First-principles data

[r2SCAN meta-GGA] FeZrAs2 (P4/nmm): cell parameter a = 3.842 Å, c-axis lattice parameter = 8.787 Å
[DFT (PBEsol)] anti-Th3P4-type Gd4Sb3, substitutional tin on the antimony site (Sn_Sb), 1/12 substitution: cell parameter a = 9.187 Å, mean distance between the dopant and its 8 nearest neighbours = 3.179 Å, relative change in mean atomic volume = 0.209 %
[r2SCAN meta-GGA] beta-trisilicon tetranitride (P63/m): cell parameter a = 7.606 Å, c-axis lattice parameter = 2.906 Å; vs lab value: a = 7.606 Å (β)
[DFT (PBEsol)] CrIrGa2 (Fm-3m): cell parameter a = 6.027 Å, crystallographic density Dx = 11.64 g/cm^3, average nearest-neighbour interatomic distance = 2.610 Å, shortest interatomic contact = 2.610 Å
[r2SCAN meta-GGA] BaSr2Ga2Si2 (Immm): cell parameter a = 4.208 Å, b lattice parameter = 4.946 Å, c-axis lattice parameter = 19.00 Å, crystallographic density Dx = 4.267 g/cm^3, average nearest-neighbour interatomic distance = 2.888 Å, shortest interatomic contact = 2.516 Å
[r2SCAN meta-GGA] paraelectric SnPS3, substitutional arsenic on the phosphorus site (As_P), 1/8 substitution (remark: doubtful: the cells may differ in a second way, such as a distortion that only some of them made, so their differences needn't come from the stated change): cell parameter a = 6.629 Å, b lattice parameter = 7.614 Å, c-axis lattice parameter = 11.87 Å, relative change in mean atomic volume = 3.428 %
[r2SCAN meta-GGA] chalcopyrite CuGaSe2 (I-42d), Na substituting for Cu, 1 in 8: cell parameter a = 5.673 Å, c-axis lattice parameter = 11.12 Å, mean distance between the dopant and its 4 nearest neighbours = 2.655 Å, relative change in mean atomic volume = 2.497 %
[r2SCAN meta-GGA] V3Mo3B4 (C2), substitutional titanium on the vanadium site (Ti_V) (6-fold site), 1/9 substitution: cell parameter a = 8.250 Å, b lattice parameter = 8.291 Å, c-axis lattice parameter = 3.106 Å, mean distance between the dopant and its 6 nearest neighbours = 2.327 Å, relative change in mean atomic volume = 0.739 %
[r2SCAN meta-GGA] MgSc5Ni4 (P4/mmm): cell parameter a = 3.180 Å, c-axis lattice parameter = 17.01 Å, crystallographic density Dx = 4.670 g/cm^3, average nearest-neighbour interatomic distance = 2.758 Å, shortest interatomic contact = 2.686 Å
[r2SCAN meta-GGA] CaTi2IrO8 (Cmmm): cell parameter a = 6.500 Å, b lattice parameter = 6.743 Å, c-axis lattice parameter = 6.275 Å
[r2SCAN meta-GGA] Sc3UCo6Ge2 (P3m1): cell parameter a = 5.047 Å, c-axis lattice parameter = 7.566 Å
[r2SCAN meta-GGA] Fe6B2Si (Immm), Os substituting for Fe (10-fold site), 1 in 24: cell parameter a = 6.723 Å, b lattice parameter = 6.892 Å, c-axis lattice parameter = 7.839 Å, mean distance between the dopant and its 10 nearest neighbours = 2.488 Å, relative change in mean atomic volume = 1.066 %
[HSE06 hybrid DFT] Ba3SrO4 (Cmmm): cell parameter a = 7.706 Å, b lattice parameter = 10.89 Å, c-axis lattice parameter = 3.847 Å
[DFT (PBEsol)] SnGe4S4Te (R3m): cell parameter a = 3.895 Å, c-axis lattice parameter = 49.10 Å, crystallographic density Dx = 5.137 g/cm^3, average nearest-neighbour interatomic distance = 2.656 Å, shortest interatomic contact = 2.588 Å
[r2SCAN meta-GGA] RuCo2CuAl4 (P4/mmm), Ni substituting for Co (site 1 of 2), 1 in 8: cell parameter a = 4.121 Å, c-axis lattice parameter = 5.760 Å, mean distance between the dopant and its 8 nearest neighbours = 2.536 Å, relative change in mean atomic volume = 0.220 %
[r2SCAN meta-GGA] Ta3B4 (Immm), substitutional rhenium on the tantalum site (Re_Ta) (7-fold site), 1/15 substitution: cell parameter a = 3.126 Å, b lattice parameter = 3.270 Å, c-axis lattice parameter = 14.00 Å, mean distance between the dopant and its 7 nearest neighbours = 2.376 Å, relative change in mean atomic volume = -0.781 %
[r2SCAN meta-GGA] RbPb2Br5 (Fmmm), substitutional bismuth on the lead site (Bi_Pb), 1/8 substitution: cell parameter a = 12.02 Å, b lattice parameter = 12.10 Å, c-axis lattice parameter = 14.79 Å, mean distance between the dopant and its 8 nearest neighbours = 3.230 Å, relative change in mean atomic volume = 0.743 %
[r2SCAN meta-GGA] CdZn3Te4 (P-4m2): cell parameter a = 4.388 Å, c-axis lattice parameter = 12.52 Å
[r2SCAN meta-GGA] Ni5Si3 (P63/mcm): cell parameter a = 6.635 Å, c-axis lattice parameter = 4.665 Å
[r2SCAN meta-GGA] ScIn2N3 (Immm): cell parameter a = 3.262 Å, b lattice parameter = 4.643 Å, c-axis lattice parameter = 9.692 Å
[r2SCAN meta-GGA] Sr2AuGa4Ge3 (P-4m2): cell parameter a = 4.615 Å, c-axis lattice parameter = 10.20 Å
[r2SCAN meta-GGA] cesium sodium iron chloride (I4/mmm), substitutional bromine on the chlorine site (Br_Cl), 1/18 substitution: cell parameter a = 7.365 Å, c-axis lattice parameter = 10.36 Å, average nearest-neighbor distance at the doped site = 2.548 Å, relative change in mean atomic volume = 1.031 %
[r2SCAN meta-GGA] Ba2ZnSi2O7 (C2/c), substitutional rubidium on the barium site (Rb_Ba), x_Rb = 25%: cell parameter a = 8.485 Å, b lattice parameter = 10.82 Å, c-axis lattice parameter = 8.486 Å, mean distance between the dopant and its 8 nearest neighbours = 2.944 Å, relative change in mean atomic volume = 1.939 %
[r2SCAN meta-GGA] ScCuGa2 (Cmcm): cell parameter a = 4.102 Å, b lattice parameter = 9.701 Å, c-axis lattice parameter = 6.379 Å, crystallographic density Dx = 6.488 g/cm^3, average nearest-neighbour interatomic distance = 2.574 Å, shortest interatomic contact = 2.502 Å
[r2SCAN meta-GGA] CrFe2Al (P4/mmm): cell parameter a = 2.797 Å, c-axis lattice parameter = 5.694 Å
[DFT (PBEsol)] Ag (Fm-3m), Gd substituting for Ag, 1 in 27: cell parameter a = 4.086 Å, mean distance between the dopant and its 12 nearest neighbours = 2.937 Å, relative change in mean atomic volume = 2.503 %
[r2SCAN meta-GGA] chalcopyrite cadmium germanium diarsenide (I-42d): cell parameter a = 5.981 Å, c-axis lattice parameter = 11.30 Å; vs lab value: a = 5.943, c = 11.217 Å (chalcopyrite, 298 K)
[HSE06 hybrid DFT] K2MoCl4Br2 (C2/m): cell parameter a = 9.915 Å, b lattice parameter = 10.07 Å, c-axis lattice parameter = 7.386 Å, crystallographic density Dx = 2.909 g/cm^3, average nearest-neighbour interatomic distance = 2.632 Å, conventional unit cell angle β = 132.6 degrees
[r2SCAN meta-GGA] AlCo15Si16 (R3): cell parameter a = 12.45 Å, c-axis lattice parameter = 7.687 Å
[r2SCAN meta-GGA] Co7Ni (Immm): cell parameter a = 4.950 Å, b lattice parameter = 4.955 Å, c-axis lattice parameter = 7.016 Å, crystallographic density Dx = 9.094 g/cm^3, average nearest-neighbour interatomic distance = 2.475 Å, mean bond length at the Ni site for 12-fold coordination = 2.478 Å
[r2SCAN meta-GGA] Ba7Al13 (P-3m1), substitutional mercury on the aluminum site (Hg_Al) (11-fold site), 1/26 substitution: cell parameter a = 6.058 Å, c-axis lattice parameter = 17.27 Å, mean distance between the dopant and its 11 nearest neighbours = 3.262 Å, relative change in mean atomic volume = 0.372 %
[r2SCAN meta-GGA] RhPt3In (Cmcm): cell parameter a = 3.944 Å, b lattice parameter = 20.04 Å, c-axis lattice parameter = 3.976 Å, crystallographic density Dx = 16.97 g/cm^3, average nearest-neighbour interatomic distance = 2.783 Å, shortest interatomic contact = 2.778 Å